Computed values

| formula | case | method | remark | result |
|---|---|---|---|---|
| dissociation of CH$_{3}$NH* into CH$_{3}$* and NH* on Mo/N-terminated β-Mo$_{2}$N(001) | - | rev-vdW-DF2 | - | stretched C-N bond length in the TS geometry (bond breaking) 1.98 angstrom; TS imaginary mode frequency with a frozen slab (absolute value) 649 1/cm; net Bader charge of the adsorbate at the transition state -0.74 e; E$_{ZPE}$(TS) − E$_{ZPE}$(IS) -0.14 eV |
| glassy phosphosilicate network of composition Si$_{32}$P$_{4}$O$_{74}$ with 0.125 P atoms per Si | reaction Si-O + H2O → Si-OH + H-O of one molecule with one Si-O bond, lowest value found among bonds of this type | r2SCAN+rVV10 | barely checked against measurements; the glass is a bond-switching model; probably about 0.2 eV too low, to judge by coupled cluster on molecules | saddle-point energy (isolated molecule + pristine glass taken as zero) 0.20 eV |
| monoclinic-phase HfO$_{2}$($\bar{1}$11) with no adsorbates | reaction SiMe3Cl → SiMe3* + Cl* (dissociative adsorption), surface supercell of 1.31 nm² | RPBE//r2SCAN+rVV10 | r2SCAN+rVV10 missed its lab check on barriers; a lower path may exist | activation energy from the adsorbed state 0.87 eV; transition-state energy relative to the separated reactants 1.08 eV; barrier for the reverse reaction 1.67 eV; energetic span of the reaction path (largest rise from any state to a later one) 1.08 eV |
| gaseous Rh(C5Me5)(C2H4)⁺ | cation of: (ethylene)(pentamethylcyclopentadienyl)rhodium | ωB97M-V//ωB97X-D3(BJ) | - | spin multiplicity of the ground state 2 |